Simulation summary

Within HSE, gadolinium-doped ZrO2 in the polar Pca2_1 phase, Gd on 18.8% of cation sites with compensating V_O on 4.69% of O sites (zero stress, single Zr26Gd6O61 SQS, single domain, axis 1 ∥ long axis, axis 3 ∥ P (fluorite reference)) (remark: not checked against measurements; the polar phase is strongly distorted; a more distorted form of the stress-free polar phase is lower; linear only in small strains; functionals disagree widely) is found to have a piezoelectric constant d33 of -0.2 pm/V and a piezoelectric constant d33,f of a clamped film (along c) of -0.49 pm/V.

wurtzite AlN containing 4.17 at.% erbium relative to total cations (fully relaxed, single Al46Er2N48 SQS, single domain) was studied in r²SCAN (remark: the same calculation in r2SCAN+rVV10 missed its lab check), where its piezoelectric constant d33 equals 5.7 pm/V, its piezoelectric constant d31 equals -2.4 pm/V, its piezoelectric constant d15 equals -2.8 pm/V and its piezoelectric constant d33,f of a clamped film (along c) equals 4.28 pm/V.

polar Pca2₁ Hf0.5Zr0.5O2 with cation-site fractions of 6.25% Ca and 12.5% Nb (zero stress, single Hf13Zr13Nb4Ca2O64 SQS, single domain, axis 1 ∥ long axis, axis 3 ∥ P (fluorite reference)) was studied in r²SCAN (remark: not checked against measurements), where its piezoelectric constant d33 equals -2.2 pm/V, its piezoelectric constant d31 equals -5.8 pm/V, its piezoelectric constant d32 equals -2.5 pm/V, its piezoelectric constant d15 equals -3.3 pm/V, its piezoelectric constant d24 equals 11.2 pm/V and its piezoelectric constant d33,f of a clamped film (along c) equals -4.54 pm/V.

Within r²SCAN, polar Pca2₁ HfO2 with cation-site fractions of 3.12% Si and 3.12% Ti (zero stress, single Hf30SiTiO64 SQS, single domain, axis 1 ∥ long axis, axis 3 ∥ P (fluorite reference)) (remark: not checked against measurements) is found to have a piezoelectric constant d33 of -2.4 pm/V, a piezoelectric constant d31 of -9.6 pm/V, a piezoelectric constant d32 of -1.3 pm/V, a piezoelectric constant d15 of -10.5 pm/V, a piezoelectric constant d24 of 7.4 pm/V and a piezoelectric constant d33,f of a clamped film (along c) of -4.61 pm/V.

polar orthorhombic (Pca2_1) Hf0.5Zr0.5O2, Ca on 3.12% of cation sites, compensating O vacancies on 1.56% of O sites, uncompensated O vacancies on 3.12% of O sites (zero stress, single Zr16Hf15CaO61 SQS, single domain, axis 1 ∥ long axis, axis 3 ∥ P (fluorite reference)) was studied in LDA (remark: not checked against measurements), where its piezoelectric constant d33 equals -2.9 pm/V, its piezoelectric constant d31 equals 0.2 pm/V, its piezoelectric constant d32 equals -2.5 pm/V, its piezoelectric constant d15 equals 0.3 pm/V, its piezoelectric constant d24 equals 9.6 pm/V and its piezoelectric constant d33,f of a clamped film (along c) equals -3.73 pm/V.

chromium-doped ZrO2 in the polar Pca2_1 phase, Cr on 12.5% of cation sites with compensating V_O on 3.12% of O sites (zero stress, single Zr28Cr4O62 SQS, single domain, axis 1 ∥ long axis, axis 3 ∥ P (fluorite reference)) was studied in r²SCAN (remark: not checked against measurements), where its piezoelectric constant d33 equals -1.4 pm/V, its piezoelectric constant d31 equals -1.5 pm/V, its piezoelectric constant d32 equals -2.6 pm/V, its piezoelectric constant d15 equals -1.6 pm/V, its piezoelectric constant d24 equals 8.9 pm/V and its piezoelectric constant d33,f of a clamped film (along c) equals -2.74 pm/V.

wurtzite AlN alloyed with Sr and Ti at 8.33% and 8.33% of the cation sites, respectively (fully relaxed, single Al40Sr4Ti4N48 SQS, single domain) was studied in r²SCAN (remark: the same calculation in r2SCAN+rVV10 missed its lab check), where its piezoelectric constant d33 equals 6.7 pm/V, its piezoelectric constant d31 equals -2.6 pm/V, its piezoelectric constant d15 equals -3.5 pm/V and its piezoelectric constant d33,f of a clamped film (along c) equals 4.76 pm/V.

Within r²SCAN, lanthanum- and scandium-doped Pca2_1 Hf0.5Zr0.5O2 with the two dopants on 3.12% and 3.12% of the cation sites respectively and 1.56% of the O sites vacant for charge compensation (zero stress, single Hf15Zr15LaScO63 SQS, single domain, axis 1 ∥ long axis, axis 3 ∥ P (fluorite reference)) (remark: not checked against measurements) is found to have a piezoelectric constant d33 of -1.8 pm/V, a piezoelectric constant d31 of -3.2 pm/V, a piezoelectric constant d32 of -2.9 pm/V, a piezoelectric constant d15 of -3.6 pm/V, a piezoelectric constant d24 of 6.9 pm/V and a piezoelectric constant d33,f of a clamped film (along c) of -3.62 pm/V.

wurtzite Al0.75Sc0.25N with Ga on 25% of the cation sites (stress-free, one quasi-random Al24Sc12Ga12N48 cell, single domain) was studied in GGA-PBEsol (remark: the same calculation in r2SCAN+rVV10 missed its lab check), where its piezoelectric constant d33 equals 13.3 pm/V, its piezoelectric constant d31 equals -5.2 pm/V, its piezoelectric constant d15 equals -3.3 pm/V and its piezoelectric constant d33,f of a clamped film (along c) equals 8.06 pm/V.

Within r²SCAN, wurtzite AlN containing 8.33 at.% yttrium relative to total cations (fully relaxed, single Al44Y4N48 SQS, single domain) (remark: the same calculation in r2SCAN+rVV10 missed its lab check) is found to have a piezoelectric constant d33 of 7.1 pm/V, a piezoelectric constant d31 of -2.9 pm/V, a piezoelectric constant d15 of -3.0 pm/V and a piezoelectric constant d33,f of a clamped film (along c) of 5.05 pm/V.

wurtzite Al0.75Sc0.25N alloyed with Mg and Zr at 2.08% and 2.08% of the cation sites, respectively (fully relaxed, single Al34Sc12ZrMgN48 SQS, single domain) was studied in LDA (remark: the same calculation in r2SCAN+rVV10 missed its lab check), where its piezoelectric constant d33 equals 20.8 pm/V, its piezoelectric constant d31 equals -7.7 pm/V, its piezoelectric constant d15 equals -3.0 pm/V and its piezoelectric constant d33,f of a clamped film (along c) equals 11.37 pm/V.

barium-doped ZrO2 in the polar Pca2_1 phase, Ba on 6.25% of cation sites with compensating V_O on 3.12% of O sites (zero stress, single Zr30Ba2O62 SQS, single domain, axis 1 ∥ long axis, axis 3 ∥ P (fluorite reference)) was studied in LDA (remark: not checked against measurements), where its piezoelectric constant d33 equals -4.5 pm/V, its piezoelectric constant d31 equals 0.5 pm/V, its piezoelectric constant d32 equals -5.7 pm/V, its piezoelectric constant d15 equals -2.6 pm/V, its piezoelectric constant d24 equals 6.7 pm/V and its piezoelectric constant d33,f of a clamped film (along c) equals -6.16 pm/V.

wurtzite Al0.83Sc0.17N containing 4.17 at.% lutetium relative to total cations (fully relaxed, single Al38Sc8Lu2N48 SQS, single domain) was studied in HSE (remark: the same calculation in r2SCAN+rVV10 missed its lab check), where its piezoelectric constant d33 equals 11.5 pm/V, its piezoelectric constant d31 equals -4.5 pm/V, its piezoelectric constant d15 equals -2.8 pm/V and its piezoelectric constant d33,f of a clamped film (along c) equals 7.37 pm/V.

wurtzite GaN containing 16.7 at.% neodymium relative to total cations (fully relaxed, single Ga40Nd8N48 SQS, single domain) was studied in r²SCAN (remark: the same calculation in r2SCAN+rVV10 missed its lab check), where its piezoelectric constant d33 equals 5.2 pm/V, its piezoelectric constant d31 equals -2.6 pm/V, its piezoelectric constant d15 equals -5.2 pm/V and its piezoelectric constant d33,f of a clamped film (along c) equals 3.32 pm/V.

Within LDA, terbium-doped HfO2 in the polar Pca2_1 phase, Tb on 12.5% of cation sites with compensating V_O on 3.12% of O sites (zero stress, single Hf28Tb4O62 SQS, single domain, axis 1 ∥ long axis, axis 3 ∥ P (fluorite reference)) (remark: not checked against measurements) is found to have a piezoelectric constant d33 of -1.9 pm/V, a piezoelectric constant d31 of 3.0 pm/V, a piezoelectric constant d32 of -3.1 pm/V, a piezoelectric constant d15 of 5.4 pm/V, a piezoelectric constant d24 of 10.5 pm/V and a piezoelectric constant d33,f of a clamped film (along c) of -1.99 pm/V.

Within HSE, calcium-doped HfO2 in the polar Pca2_1 phase, Ca on 3.12% of cation sites with compensating V_O on 1.56% of O sites (zero stress, single Hf31CaO63 SQS, single domain, axis 1 ∥ long axis, axis 3 ∥ P (fluorite reference)) (remark: not checked against measurements) is found to have a piezoelectric constant d33 of -1.4 pm/V, a piezoelectric constant d31 of -3.4 pm/V, a piezoelectric constant d32 of -1.8 pm/V, a piezoelectric constant d15 of -3.3 pm/V, a piezoelectric constant d24 of 5.2 pm/V and a piezoelectric constant d33,f of a clamped film (along c) of -2.90 pm/V.

scandium-doped wurtzite AlN (33.3% of cation sites) with dopants filling consecutive basal planes in turn (no external stress, supercell composition Al32Sc16N48, one polar domain) was studied in r²SCAN, where its piezoelectric constant d33 equals 9.1 pm/V, its piezoelectric constant d31 equals -3.7 pm/V, its piezoelectric constant d15 equals -5.3 pm/V and its piezoelectric constant d33,f of a clamped film (along c) equals 5.71 pm/V.

wurtzite AlN with Mg on 8.33% of the cation sites and Ti on 8.33% of the cation sites (stress-free, one quasi-random Al40Mg4Ti4N48 cell, single domain) was studied in LDA (remark: the same calculation in r2SCAN+rVV10 missed its lab check), where its piezoelectric constant d33 equals 9.9 pm/V, its piezoelectric constant d31 equals -3.7 pm/V, its piezoelectric constant d15 equals -2.9 pm/V and its piezoelectric constant d33,f of a clamped film (along c) equals 6.82 pm/V.

wurtzite Al0.83Sc0.17N containing 33.3 at.% gallium relative to total cations (fully relaxed, single Al24Ga16Sc8N48 SQS, single domain) was studied in GGA-PBEsol (remark: the same calculation in r2SCAN+rVV10 missed its lab check), where its piezoelectric constant d33 equals 8.5 pm/V, its piezoelectric constant d31 equals -3.5 pm/V, its piezoelectric constant d15 equals -3.5 pm/V and its piezoelectric constant d33,f of a clamped film (along c) equals 5.59 pm/V.

lanthanum- and titanium-doped Pca2_1 Hf0.5Zr0.5O2 with the two dopants on 6.25% and 3.12% of the cation sites respectively and 1.56% of the O sites vacant for charge compensation (zero stress, single Zr15Hf14La2TiO63 SQS, single domain, axis 1 ∥ long axis, axis 3 ∥ P (fluorite reference)) was studied in r2SCAN+rVV10 (remark: not checked against measurements), where its piezoelectric constant d33 equals -2.7 pm/V, its piezoelectric constant d31 equals -3.3 pm/V, its piezoelectric constant d32 equals -2.8 pm/V, its piezoelectric constant d15 equals -4.2 pm/V, its piezoelectric constant d24 equals 8.1 pm/V and its piezoelectric constant d33,f of a clamped film (along c) equals -4.63 pm/V.

Within HSE, chromium-doped ZrO2 in the polar Pca2_1 phase, Cr on 6.25% of cation sites with compensating V_O on 1.56% of O sites (zero stress, single Zr30Cr2O63 SQS, single domain, axis 1 ∥ long axis, axis 3 ∥ P (fluorite reference)) (remark: not checked against measurements) is found to have a piezoelectric constant d33 of -2.4 pm/V, a piezoelectric constant d31 of -3.8 pm/V, a piezoelectric constant d32 of -1.9 pm/V, a piezoelectric constant d15 of -4.3 pm/V, a piezoelectric constant d24 of 6.2 pm/V and a piezoelectric constant d33,f of a clamped film (along c) of -3.96 pm/V.

wurtzite AlN with Ca on 25% of the cation sites and Hf on 25% of the cation sites (stress-free, one quasi-random Al24Ca12Hf12N48 cell, single domain) was studied in r2SCAN+rVV10 (remark: this method missed its lab check), where its piezoelectric constant d33 equals 35.3 pm/V, its piezoelectric constant d31 equals -12.3 pm/V, its piezoelectric constant d15 equals -3.7 pm/V and its piezoelectric constant d33,f of a clamped film (along c) equals 17.38 pm/V.

Within r2SCAN+rVV10, polar orthorhombic (Pca21) HfO2 with Gd on 3.12% of the cation sites and Nb on 3.12% of the cation sites (stress-free, one quasi-random Hf30GdNbO64 cell, single domain, axis 1 the long one and 3 along the polarization as counted from fluorite) (remark: not checked against measurements) is found to have a piezoelectric constant d33 of -2.2 pm/V, a piezoelectric constant d31 of -3.0 pm/V, a piezoelectric constant d32 of -1.9 pm/V, a piezoelectric constant d15 of -2.5 pm/V, a piezoelectric constant d24 of 7.0 pm/V and a piezoelectric constant d33,f of a clamped film (along c) of -3.67 pm/V.

zinc-doped Hf0.5Zr0.5O2 in the polar Pca2_1 phase, Zn on 3.12% of cation sites with compensating V_O on 1.56% of O sites (zero stress, single Zr16Hf15ZnO63 SQS, single domain, axis 1 ∥ long axis, axis 3 ∥ P (fluorite reference)) was studied in r2SCAN+rVV10 (remark: not checked against measurements), where its piezoelectric constant d33 equals -2.0 pm/V, its piezoelectric constant d31 equals -2.5 pm/V, its piezoelectric constant d32 equals -2.8 pm/V, its piezoelectric constant d15 equals -2.5 pm/V, its piezoelectric constant d24 equals 7.7 pm/V and its piezoelectric constant d33,f of a clamped film (along c) equals -3.61 pm/V.

Within r²SCAN, polar orthorhombic (Pca21) HfO2 with N on 3.12% of the anion sites and F on 3.12% of the anion sites (σ = 0, Hf32O60N2F2 simulation cell, monodomain, direction 1 = longest axis, direction 3 = +P defined from the fluorite structure) (remark: not checked against measurements) is found to have a piezoelectric constant d33 of -0.9 pm/V, a piezoelectric constant d31 of -3.6 pm/V, a piezoelectric constant d32 of -1.8 pm/V, a piezoelectric constant d15 of -3.2 pm/V, a piezoelectric constant d24 of 6.1 pm/V and a piezoelectric constant d33,f of a clamped film (along c) of -2.41 pm/V.

Within LDA, wurtzite AlN containing 25 at.% gadolinium relative to total cations (fully relaxed, single Al36Gd12N48 SQS, single domain) (remark: the same calculation in r2SCAN+rVV10 missed its lab check) is found to have a piezoelectric constant d33 of 12.4 pm/V, a piezoelectric constant d31 of -5.6 pm/V, a piezoelectric constant d15 of -6.1 pm/V and a piezoelectric constant d33,f of a clamped film (along c) of 7.28 pm/V.

polar orthorhombic (Pca21) Hf0.5Zr0.5O2 with Sc on 12.5% of the cation sites and compensating vacancies on 3.12% of the O sites (stress-free, one quasi-random Hf14Zr14Sc4O62 cell, single domain, axis 1 the long one and 3 along the polarization as counted from fluorite) was studied in r2SCAN+rVV10 (remark: not checked against measurements; functionals disagree widely), where its piezoelectric constant d33 equals 0.6 pm/V and its piezoelectric constant d33,f of a clamped film (along c) equals 0.17 pm/V.

indium-doped wurtzite AlN (25% of cation sites) with dopants filling consecutive basal planes in turn (no external stress, supercell composition Al36In12N48, one polar domain) was studied in GGA-PBEsol (remark: the same calculation in r2SCAN+rVV10 missed its lab check), where its piezoelectric constant d33 equals 4.9 pm/V, its piezoelectric constant d31 equals -2.4 pm/V, its piezoelectric constant d15 equals -5.4 pm/V and its piezoelectric constant d33,f of a clamped film (along c) equals 3.52 pm/V.

polar Pca2₁ ZrO2 with cation-site fractions of 6.25% La and 6.25% Nb (zero stress, single Zr28La2Nb2O64 SQS, single domain, axis 1 ∥ long axis, axis 3 ∥ P (fluorite reference)) was studied in r2SCAN+rVV10 (remark: not checked against measurements), where its piezoelectric constant d33 equals -3.7 pm/V, its piezoelectric constant d31 equals -4.2 pm/V, its piezoelectric constant d32 equals -2.6 pm/V, its piezoelectric constant d15 equals -3.7 pm/V, its piezoelectric constant d24 equals 10.0 pm/V and its piezoelectric constant d33,f of a clamped film (along c) equals -5.87 pm/V.

Within r²SCAN, wurtzite Al0.75Sc0.25N alloyed with Ca and Ti at 8.33% and 8.33% of the cation sites, respectively (fully relaxed, single Al28Sc12Ti4Ca4N48 SQS, single domain) (remark: the same calculation in r2SCAN+rVV10 missed its lab check) is found to have a piezoelectric constant d33 of 20.1 pm/V, a piezoelectric constant d31 of -7.4 pm/V, a piezoelectric constant d15 of -2.6 pm/V and a piezoelectric constant d33,f of a clamped film (along c) of 11.20 pm/V.

Within HSE, polar orthorhombic Hf0.5Zr0.5O2 with Ti substituting for 18.8% of the cations (zero stress, single Hf13Zr13Ti6O64 SQS, single domain, axis 1 ∥ long axis, axis 3 ∥ P (fluorite reference)) (remark: not checked against measurements; uncertain, as one strain is very soft) is found to have a piezoelectric constant d33 of -8.0 pm/V, a piezoelectric constant d31 of -45.6 pm/V, a piezoelectric constant d32 of -0.2 pm/V, a piezoelectric constant d15 of -40.7 pm/V and a piezoelectric constant d24 of 4.2 pm/V.

Within r2SCAN+rVV10, wurtzite AlN with B on 16.7% of the cation sites and Y on 16.7% of the cation sites (stress-free, one quasi-random Al32B8Y8N48 cell, single domain) (remark: this method missed its lab check) is found to have a piezoelectric constant d33 of 9.7 pm/V, a piezoelectric constant d31 of -4.3 pm/V, a piezoelectric constant d15 of -3.9 pm/V and a piezoelectric constant d33,f of a clamped film (along c) of 6.33 pm/V.